Simulation summary

hydroxylated hexagonal La2O3(0001), with 10.0 OH per nm², C atom (in C5H7O2; bonded to 3 H and C; one of 2 alike) of reacted acetylacetone (enol) (split into C5H7O2 (on La) and H (on O)), coverage 0.83 per nm²
functional: r2SCAN+rVV10
remark: one of several forms of this termination; the surface is metastable, as it has a lower form; other products may be lower
C-H bond distance: 1.09 Å
C–C bond length: 1.50 Å
height above the topmost non-hydrogen atom of the adsorbate-free surface: 2.3 Å

α-cristobalite SiO2(101) with 4.9 single silanols per nm², C atom (in a molecule with no bond to the surface; bonded to 3 H and C; one of 3 alike) of intact adsorbed tBuOH, coverage 0.61 per nm²
functional: r2SCAN+rVV10
C-H bond distance: 1.09 Å
C–C bond length: 1.52 Å
height above the topmost non-hydrogen atom of the adsorbate-free surface: 3.0 Å

fluorinated monoclinic HfO2(001), with 7.6 bridging F per nm², C atom (bonded to H and 2 C) of intact adsorbed hexafluoroacetylacetone (enol), coverage 0.95 per nm²
functional: r2SCAN+rVV10
remark: one of several forms of this termination; the surface is metastable, as it has a lower form; at best metastable, as a reacted form is lower
C-H bond distance: 1.08 Å
minimum C–C bond length: 1.34 Å
largest bonded C–C distance: 1.49 Å
height above the topmost non-hydrogen atom of the adsorbate-free surface: 1.9 Å

bare (100)-oriented germanium surface with asymmetric dimers in a primitive (2×2) pattern, C atom (in CH2; bonded to 2 H, and to 2 Ge of the surface) of reacted CH2 (inserted into a surface Ge-Ge bond), coverage 0.78 × 10¹⁴ cm⁻²
functional: r2SCAN+rVV10
remark: other products may be lower
C-H bond distance: 1.09 Å
smallest r(C–Ge) to a substrate atom: 1.91 Å
largest C(adsorbate)–Ge(surface) bond distance: 2.08 Å
height above the topmost non-hydrogen atom of the adsorbate-free surface: 0.8 Å

(2×1)-reconstructed Si(100) surface with one Si–OH and one Si–H per dimer, all Si–OH on the same side of the row, C atom (in a molecule with no bond to the surface; bonded to 3 H and S) of intact adsorbed MeSO3H, coverage 0.85 × 10¹⁴ cm⁻²
functional: r2SCAN+rVV10
remark: the surface is metastable, as it has a lower form; at best metastable, as a reacted form is lower
C-H bond distance: 1.09 Å
C-S bond distance: 1.76 Å
height above the topmost non-hydrogen atom of the adsorbate-free surface: 3.0 Å

hydroxylated wurtzite ZnO(0001), with 5.6 bridging OH per nm², C atom (in CHO2; bonded to H and 2 O) of the adsorbed product of the step OH* + HCOOH → O2CH* + H2O, coverage 0.92 per nm²
functional: r2SCAN+rVV10
remark: the slab has an unscreened polarization field; the product may have lower forms
C-H bond distance: 1.11 Å
shortest C–O bond length: 1.25 Å
longest C-O bond distance: 1.26 Å
height above the topmost non-hydrogen atom of the adsorbate-free surface: 1.2 Å

bare AlN(10-10), C atom (bonded to H, 2 C and Co; one of 5 alike) of intact adsorbed CoCp(CO)2, coverage 1.08 per nm²
functional: r2SCAN+rVV10
C-H bond distance: 1.08 Å
minimum C–C bond length: 1.41 Å
largest bonded C–C distance: 1.43 Å
C-Co bond distance: 2.11 Å
height above the topmost non-hydrogen atom of the adsorbate-free surface: 4.4 Å

Ru(0001), with a quarter layer of O in hcp hollows (2×2), C atom (bonded to 2 H, C and Si) of intact adsorbed Si(nPr)(OMe)3, coverage 0.57 per nm²
functional: r2SCAN+rVV10
C-H bond distance: 1.10 Å
C–C bond length: 1.54 Å
C-Si bond distance: 1.85 Å
height above the topmost non-hydrogen atom of the adsorbate-free surface: 2.9 Å

adsorbate-free Ta(110), C atom (in C2H5; bonded to 2 H and C, and to 3 Ta of the surface) of reacted ZnEt2 (split into C2H5Zn (on Ta) and C2H5 (on Ta)), coverage 0.81 × 10¹⁴ cm⁻²
functional: r2SCAN+rVV10
remark: other products may be lower
C-H bond distance: 1.13 Å
C–C bond length: 1.53 Å
smallest r(C–Ta) to a substrate atom: 2.33 Å
largest C(adsorbate)–Ta(surface) bond distance: 2.47 Å
height above the topmost non-hydrogen atom of the adsorbate-free surface: 1.7 Å

hydroxylated anatase TiO$_{2}$(001) surface (4.7 terminal OH/nm²), C atom (in C6H15O3Ti; bonded to 2 H, O and C; one of 3 alike) of the adsorbed product of the step O-H* + Ti(OEt)4 → O-Ti(OEt)3* + EtOH, coverage 0.78 × 10¹⁴ cm⁻²
functional: r2SCAN+rVV10
remark: the real surface's full reconstruction is left out; the product may have lower forms
C-H bond distance: 1.10 Å
C-O bond distance: 1.41 Å
C–C bond length: 1.51 Å
height above the topmost non-hydrogen atom of the adsorbate-free surface: 2.8 Å

adsorbate-free W(110), C atom (bonded to H and 2 C, and to W of the surface; one of 2 alike) of intact adsorbed (benzene)(1,3-cyclohexadiene)ruthenium, coverage 0.88 × 10¹⁴ cm⁻²
functional: r2SCAN+rVV10
remark: partly dissociated, with a bond stretched by over 18%
C-H bond distance: 1.09 Å
minimum C–C bond length: 1.48 Å
largest bonded C–C distance: 1.49 Å
bond length between adsorbate C and surface W: 2.28 Å
height above the topmost non-hydrogen atom of the adsorbate-free surface: 2.3 Å

hydroxyl-terminated α-Al$_{2}$O$_{3}$(0001) at a bridging OH coverage of 15.3 nm⁻², C atom (in C8H17Cu2N2; bonded to H, N and 2 C; one of 2 alike) of the adsorbed product of the step O-H* + [Cu(iPr-amd)]2 → O-Cu2(iPr-amd)* + HiPr-amd (iPr-amd = N,N'-diisopropylacetamidinato), coverage 0.73 × 10¹⁴ cm⁻²
functional: r2SCAN+rVV10
remark: the product may have lower forms
C-H bond distance: 1.09 Å
C-N bond distance: 1.46 Å
C–C bond length: 1.53 Å
height above the topmost non-hydrogen atom of the adsorbate-free surface: 4.2 Å

C-type (bixbyite) In$_{2}$O$_{3}$(111) without adsorbates, C atom (bonded to 3 H and O) of intact adsorbed MeOH, coverage 0.56 × 10¹⁴ cm⁻²
functional: r2SCAN+rVV10
C-H bond distance: 1.09 Å
C-O bond distance: 1.44 Å
height above the topmost non-hydrogen atom of the adsorbate-free surface: 2.2 Å

bare β-Si3N4(10-10), C atom (bonded to H, 2 C and Ru; one of 10 alike) of intact adsorbed RuCp2, coverage 0.76 per nm²
functional: r2SCAN+rVV10
C-H bond distance: 1.08 Å
C–C bond length: 1.42 Å
C-Ru bond distance: 2.22 Å
height above the topmost non-hydrogen atom of the adsorbate-free surface: 3.3 Å

bare Pd(111), C atom (in C6H14NSi; bonded to 3 H and C; one of 4 alike) of reacted SiH3(NiPr2) (split into C6H14NSi (on Pd) and 3 × H (on Pd)), coverage 0.95 per nm²
functional: r2SCAN+rVV10
remark: other products may be lower
C-H bond distance: 1.09 Å
C–C bond length: 1.53 Å
height above the topmost non-hydrogen atom of the adsorbate-free surface: 3.9 Å